{"compound": "Cl_i in a melt-quenched a-InGaZnO4 model, dT/dt = -3 K/ps during the quench", "system": "EF = E_CBM, μ = ½E(Cl2)", "method": "HSE06 (relaxed in HSE06)", "remark": "a learned potential made the glass; not checked against measurements", "standard deviation over sites of the formation energy (charge -1) [eV]": 0.34}
{"compound": "amorphous SiO2 film surface with an areal OH density of 4.1/nm²", "system": "reaction O-[C6H15Si]* + HfCp(NMe2)3 → O-Hf(C5H5)(NMe2)2* + [C6H15Si]NMe2 (HfCp(NMe2)3 = (cyclopentadienyl)tris(dimethylamido)hafnium) at a full inhibitor layer of butyl(dimethylamino)dimethylsilane (bound by SiMe2(nBu)(NMe2) + H* → SiC6H15* + C2H7N; 2.1 per nm²), less one molecule per cell,, surface cell area 1.45 nm²", "method": "HSE06-D3(BJ)//r2SCAN+rVV10", "remark": "not checked against measurements; one patch of a glass that a learned potential made; the slab has a lower form", "reaction energy (from the separated reactants to the adsorbed products) [eV]": -0.05}
{"compound": "HCOOH adsorbed on Mo(110) precovered with 1.7 PhEt per nm²", "system": "1.75 nm² cell, PhEt: ethylbenzene", "method": "r2SCAN+rVV10//rev-vdW-DF2", "remark": "the same calculation in rev-vdW-DF2 missed its lab check on clean surfaces; the search may have missed a lower arrangement of the layer; the clean surface's cell may differ in width", "change in adsorption energy from the clean surface (positive if weaker) [eV]": -0.02}
{"compound": "monoclinic HfO2", "system": "Mg_{Hf} center, defect charge of -2", "method": "GGA-PBEsol", "distance from Mg to O (the 7th nearest O) [Å]": 2.44, "stretching force constant between Mg and O (the 7th nearest O) [eV/Å²]": -1.5}
{"compound": "zinc-blende SiGe", "system": "N_{Si} center, an ordered alloy, charge 0, spin 1/2, about Td symmetry, nucleus: Ge with 4 Si at 2.40 to 2.41 Å, 7.05 Å from the atom with the most spin, mean of 12 alike", "method": "PBEsol on HSE06 geometries", "remark": "rough, as it's sensitive to the k-mesh; the isotropic part lacks core polarization", "isotropic ⁷³Ge hyperfine coupling a [MHz]": -5.31, "axial ⁷³Ge hyperfine coupling b (A∥ = a + 2b) [MHz]": -0.02}
{"compound": "fluorinated wurtzite ZnO(10-10), with 11.9 F per nm²", "system": "reaction Zn* + 2 F* + 2 HI(g) → Zn vacancy + ZnI2(g) + 2 HF(g) at a top Zn atom (originally bonded to 4 F and 1 O), 1.34 nm² cell", "method": "ωB97M-V//r2SCAN+rVV10", "remark": "r2SCAN+rVV10 missed its lab check on which materials etch; the surface is metastable, as it has a lower form", "overall reaction energy per atom removed [eV]": 0.80}
{"compound": "gaseous AgH", "method": "PBE0-D3(BJ)", "Ag-H distance (centre to ligand) [Å]": 1.624, "intrinsic atomic orbital charge on the central Ag [e]": 0.25, "Bader charge on the central Ag [e]": 0.18}
{"compound": "Zn(iPr)2 adsorbed on bare Cu(111)", "system": "coverage 0.67 per nm², intact", "method": "r2SCAN+rVV10", "remark": "this method missed its lab check; at best metastable, as a reacted form is lower in r2SCAN+rVV10", "adsorption energy (negative if bound) [eV]": -1.48}
{"compound": "CaPd5", "space_group": "P6/mmm, hexagonal", "system": "(10-11) single crystal, in-plane transport perpendicular to [-12-10], fully diffuse surface scattering (p = 0)", "method": "r2SCAN + a Boltzmann size-effect model", "remark": "not checked against measurements; its bulk resistivity comes from a calculation that missed its lab check", "square-wire resistivity at 295 K (5 nm wide) [μΩ cm]": 41.7, "square-wire resistivity at 295 K (10 nm wide) [μΩ cm]": 30.2, "square-wire resistivity at 295 K (20 nm wide) [μΩ cm]": 24.5}
{"compound": "gaseous SnH2I2⁻", "system": "doublet, anion of: dihydridodiiodotin", "method": "ωB97X-D3(BJ)", "zero-point energy [eV]": 0.371, "lowest harmonic wavenumber [cm-1]": 48, "highest harmonic wavenumber [cm-1]": 1840}
{"compound": "gas-phase reaction Ta(NtBu)(OiPr)3 → Ta(NtBu)(OiPr)2 + OiPr", "method": "ωB97M(2)//PBE0-D3(BJ)", "remark": "not checked against measurements", "bond dissociation enthalpy at 298 K [kJ/mol]": 488.5}
{"compound": "NH2/NH-terminated β-Si3N4(0001) (6.0 and 6.0 nm⁻², respectively)", "system": "etch step (*N)2(*NH)Si(NH2) + HF(g) + NH3(g) → (*N)(*NH)SiF(NH2) + *NH + NH3(g) (HF breaking the Si-N back bond (to *N), with NH3 as the proton's relay), 1.50 nm² supercell", "method": "rev-vdW-DF2//r2SCAN+rVV10", "remark": "not checked against measurements", "co-adsorption energy of both molecules before reaction (negative if bound) [eV]": -1.15}
{"compound": "H2F3⁻ attack on a Si(OH)2F-OSiH3 cluster representing SiO2 with Si–O bond rupture in aqueous medium", "system": "extra explicit waters: 3, etchant: 1 M, mechanism: associative", "method": "PBE0-D3(BJ)/SMD//B3LYP-D4", "remark": "this method missed its lab check", "Gibbs energy barrier at 25 °C (largest rise from the reactants or any minimum reached first) [kJ/mol]": 36.5, "log10 of the Eyring rate per bond in s⁻¹ (25 °C, 1 mol/L of etchant)": 6.4}
{"compound": "Si", "system": "Co_{i} center, overall spin moment 2 μB when the defect charge is +1, 1 μB when it is 0", "method": "HSE06 hybrid DFT", "remark": "the spin is unsure; a lower electronic state was found; such barriers missed their lab check, and real ones can be far lower", "classical capture barrier from the configuration-coordinate curves (electron capture at charge +1) [eV]": 0.02}
{"compound": "the gas-phase abstraction Ru(EtCp)2 + OH → Ru(cyclo[C(CHCH3)CHCHCHCH])(EtCp) + H2O", "method": "PW6B95-D3(BJ)//ωB97X-D3(BJ)", "remark": "the same calculation in ωB97M-V missed its lab check on activation energies", "activation enthalpy at 298 K (from separated reactants, doublet path) [kJ/mol]": -27.7}
{"compound": "MoP", "space_group": "P-6m2, hexagonal", "system": "vacancy-mediated Co diffusion, occupying the Mo lattice site, associated with a missing Mo atom", "method": "optB86b-vdW on r2SCAN geometries", "remark": "not checked against measurements", "solute-vacancy binding energy (positive if they attract) [eV]": 0.10}
{"compound": "AlN", "space_group": "P6_3mc, hexagonal", "system": "wurtzite phase, under uniaxial tensile stress in the [2-1-10] direction", "method": "r2SCAN meta-GGA", "stiffness of the softest long-wavelength acoustic wave (at 15% tensile strain) [GPa]": 46.2}
{"compound": "bare alpha-Al2O3(0001)", "system": "reaction Al(Me2amd)2* + H(Me2amd)(g) → Al(Me2amd)3* + H* (on O) (Me2amd = N,N'-dimethylacetamidinate) at a top Al atom (originally bonded to 3 O), 1.37 nm² supercell", "method": "r2SCAN+rVV10", "remark": "not checked against measurements; a state may be metastable", "reaction energy of the ligand's uptake [eV]": 0.02}
{"compound": "amorphous In-Ga-Zn-O (In:Ga:Zn = 1:2:1)", "system": "In atom (neighbours O at 2.10, 2.17, 2.17, 2.25, 2.28 and 2.38 Å; nearest metal Ga at 3.05 Å; 4.31 Å from the defect) at an O vacancy (charge +1; the missing O was bonded to 1 In and 2 Ga; nearest metals Ga at 1.6 Å, Ga at 2.8 Å, In at 2.8 Å, In at 2.9 Å and Zn at 3.2 Å)", "method": "HSE06 on r2SCAN geometries", "remark": "a learned potential made the glass; this form is never the stable one in HSE06", "net s spin on the atom (in its PAW sphere) [electrons]": 0.004, "net p spin on the atom (in its PAW sphere) [electrons]": 0.000, "net d spin on the atom (in its PAW sphere) [electrons]": 0.000}
{"compound": "otherwise H-terminated 4H-SiC(000-1) with bilayer steps", "system": "reaction GeH4(g) → GeH3* + H* (dissociative adsorption) at two neighbouring atoms of a step's edge (bare Si and bare Si), 2.62 nm² supercell", "method": "transition-state theory on rev-vdW-DF2//r2SCAN+rVV10", "remark": "r2SCAN+rVV10 missed its lab check on barriers; a barrierless path may exist; a spin crossing wasn't calculated; a structure isn't fully relaxed; its electronic state is in doubt", "log10 of the rate of crossing the barrier in s⁻¹ (from the gas at 1 Torr, per free site, 1100 °C)": 4.3, "log10 of the rate of crossing the barrier in s⁻¹ (from the gas at 1 Torr, per free site, 1350 °C)": 4.2, "log10 of the rate of crossing the barrier in s⁻¹ (from the gas at 1 Torr, per free site, 1600 °C)": 4.2}
{"compound": "polar orthorhombic (Pca21) HfO2 with Ca on 3.12% of the cation sites and compensating vacancies on 1.56% of the O sites", "system": "film orientation (001), biaxial strain -1%, one Hf31CaO63 SQS, switching path: uniform, polar ↔ spacer layer swap", "method": "r2SCAN meta-GGA", "remark": "the same calculation in r2SCAN+rVV10 missed its lab check; real films switch at far lower fields", "intrinsic coercive field from the path's steepest slope (forward) [MV/cm]": 15.3, "intrinsic coercive field from the path's steepest slope (backward) [MV/cm]": 14.6}
{"compound": "Ta at the Σ7 (21-30)[0001] symmetric tilt grain boundary in hcp Ru", "system": "substituting for Ru 2.3 Å from the boundary plane, one solute atom per 0.61 nm²", "method": "r2SCAN meta-GGA", "remark": "this method missed its lab check", "segregation energy from a substitutional site in bulk Ru (negative if bound) [eV]": -0.46}
{"compound": "layered hexagonal Al0.67Sc0.33N doped with 8.33 cat% La, held flat", "system": "+3% biaxial strain relative to the wurtzite phase's (0001) plane, one Al28Sc16La4N48 SQS cell", "method": "r2SCAN+rVV10", "mean Bader charge of Al [e]": 2.50, "mean Bader charge of Sc [e]": 1.87, "mean Bader charge of La [e]": 1.75, "mean Bader charge of N [e]": -2.23}
{"compound": "amorphous In-Ga-Zn-O (In:Ga:Zn = 1:1:4)", "system": "O atom (neighbours Zn at 1.95 Å (which has 4 O), In at 2.09 Å (5 O), In at 2.15 Å (6 O), Zn at 2.31 Å (5 O)), pristine, quenched model 1, 1 eV broadening, energies calibrated against the measured ZnO peak", "method": "r2SCAN with a full core hole", "remark": "not checked against measurements; a learned potential made the glass", "peak cross-section of the O K-edge absorption (1st of 4 peaks) [Mb]": 0.94, "peak cross-section of the O K-edge absorption (2nd of 4 peaks) [Mb]": 0.94, "peak cross-section of the O K-edge absorption (3rd of 4 peaks) [Mb]": 0.36, "peak cross-section of the O K-edge absorption (4th of 4 peaks) [Mb]": 0.40}